Q: What does PBEsol give for Ga at the Zn position (GaZn) (site 3 of 3) in YZn12 (C2/m) (1 in 24)?
A: The electronic DOS in a window of about ±0.4 eV centered on the Fermi energy is 0.212 states/eV per atom.

Task: estimate the PBEsol result for Ca3HfZr2N6 (C2/m).
Answer: lowest q = 0 optical phonon frequency ν_opt (minus sign if imaginary) 99.43 1/cm

Q: What does HSE06 give for In2Al5As6Sb (R3m)?
A: The formation energy from the elements is -0.46 eV/atom.

Task: estimate the r2SCAN result for Bi at the Ge position (BiGe) in Zn2GeO4 (I4_1/amd) (1 in 4).
Answer: calculated E_LUMO − E_HOMO 0.000 eV

Q: What does PBEsol+DMFT give for Fe2BiSbO8 (Immm) (remark: not the ground state)?
A: The calculated energy band gap is 0.79 eV.

Q: What does SG4 give for a neutral vacancy on the Te sublattice (VTe) (site 2 of 8) in CdHgZn6Te8 (Cm) (32-atom cell, from the pure elements) (remark: doubtful: it includes the strain energy of another functional's geometry)?
A: The ΔEf is 2.97 eV.

Task: estimate the r2SCAN result for VIr2Te6 (C2/m).
Answer: calculated energy band gap 0.00 eV

Q: What does LC-ωPBE give for a neutral Cu interstitial defect (Cu_i) in KScTl2I6 (R3) (30-atom cell)?
A: The calculated E_LUMO − E_HOMO is 4.882 eV, the net spin magnetization integrated over the cell is 1 Bohr magnetons and the max. atomic spin moment ms is 0.806 Bohr magnetons.

Q: What does PET-OMAD-S (machine-learned potential) give for MgGa2GeN4 (Amm2)?
A: The volume per atom is 11.7 Å3/atom.

Task: estimate the r²SCAN+D3(BJ) result for Nb2Mo3Se10 (Cm).
Answer: formation energy from the elements -0.85 eV/atom

Q: What does HSE06 give for AgIn2AsSe2 (I-4m2)?
A: The calculated minimum vertical band gap is 0.572 eV.

Q: What does r2SCAN give for a neutral Ga vacancy (site 3 of 6) in Ga6AlPAs6 (R3m) (42-atom cell, from the pure elements) (remark: doubtful)?
A: The ΔEf is 3.83 eV.

Task: estimate the HSE06 result for a (10-10) slab of Y3Au5 (P-62m) (18.9 Å film) (remark: doubtful: it includes the strain energy of another functional's geometry).
Answer: surface energy per unit area 1.26 J/m^2

Q: What does LDA give for a (100) film of ScNiC2 (about 8 Å thick, with Cu for the outermost Ni)?
A: The net spin moment is 0.00 μ_B/atom.

Task: estimate the r²SCAN+rVV10 result for Ba2Al (C2/m) (remark: doubtful: it includes the strain energy of another functional's geometry).
Answer: formation energy from the elements -0.12 eV/atom

Task: estimate the EAM (force field) result for L12 PtAu3.
Answer: G_Hill 10.11 GPa, E_VRH 29.64 GPa, mixing energy relative to Pt and Au in the Fm-3m structure 24.44 meV/atom, Voigt-Reuss-Hill Poisson ratio ν_VRH 0.465, longitudinal acoustic velocity (polycrystalline average) 2.866 km/s and polycrystalline transverse sound velocity 0.731 km/s

Q: What does r²SCAN+rVV10 give for FeCoP4 (P2/m)?
A: The electronic DOS in a window of about ±0.4 eV centered on the Fermi energy is 0.182 states/eV per atom, the spin polarisation near the Fermi level is 26.95 % and the max. atomic spin moment ms is 0.592 Bohr magnetons.

Q: What does PBEsol give for a neutral Ca vacancy (next to 9 Ca and 3 Mg) in Ca5Mg (P-62m) (36-atom cell)?
A: The electronic DOS in a window of about ±0.4 eV centered on the Fermi energy is 1.118 states/eV per atom.

Q: What does PBEsol give for Sn at the Bi position (SnBi) (site 1 of 2) in AuBi2As (R3m) (12.5% Sn)?
A: The electronic DOS in a window of about ±0.4 eV centered on the Fermi energy is 0.457 states/eV per atom.

Q: What does PBEsol give for a (110)-oriented slab of Pt3Ag7 (about 9 Å thick ({111} on the underlying cubic axes), with Cu for the outermost Ag)?
A: The work function φ is 5.05 eV.

Q: What does r2SCAN give for Pd5CdP (P4/mmm)?
A: The a is 3.939 Å and the c is 6.985 Å.

Q: What does MACE-MPA-0+D3(BJ) (machine-learned potential) give for the (010) surface of MgCd4Se2Te3 (Cm) (8.9 Å film)?
A: The surface energy per unit area is 0.38 J/m^2.

Task: estimate the r2SCAN result for a neutral vacancy on the C sublattice (v_C) in V2CS2 (P-3m1) (35-atom cell, from the pure elements) (remark: doubtful: it includes the strain energy of another functional's geometry).
Answer: ΔEf 1.59 eV

Task: estimate the HISS result for a (100) slab of Cs3Ag2Cl3Br2 (I4/mmm) (7.7 Å film).
Answer: calculated minimum vertical band gap 4.611 eV

Q: What does optPBE-vdW give for In7NiSe8 (Cm) (middle pair) (remark: doubtful: it includes the strain energy of another functional's geometry)?
A: The defect pairing energy (negative when pairing is favourable) is -0.608 eV.

Q: What does PBEsol give for ZrPtNiPd3 (R3m)?
A: The formation energy from the elements is -0.45 eV/atom.

Q: What does r2SCAN give for a neutral Fe vacancy in TiMnFePt (F-43m) (32-atom cell, from the pure elements) (remark: doubtful: it includes the strain energy of another functional's geometry)?
A: The ΔEf is 0.48 eV.

Q: What does PBEsol give for a (001) slab of BiAsS3 (Pnma) (6.5 Å film)?
A: The surface energy per unit area is 0.16 J/m^2.

Task: estimate the r²SCAN+D3(BJ) result for the (001) surface of ScNbB3 (Cmcm) (7.8 Å film) (remark: doubtful: it includes the strain energy of another functional's geometry).
Answer: surface energy per unit area 3.73 J/m^2

Q: What does HSE06 give for Hf at the Sc position (HfSc) in ScPdNiGa (F-43m) (1 in 8)?
A: The electronic DOS in a window of about ±0.4 eV centered on the Fermi energy is 0.422 states/eV per atom.

Task: estimate the r²SCAN+SOC result for a (11-20) slab of HfTaSi2C4 (P3m1) (4.9 Å film).
Answer: electronic DOS in a window of about ±0.2 eV centered on the Fermi energy 0.151 states/eV per atom

Task: estimate the PBEsol result for Au4Ag (C2/m).
Answer: electronic DOS in a window of about ±0.2 eV centered on the Fermi energy 0.270 states/eV per atom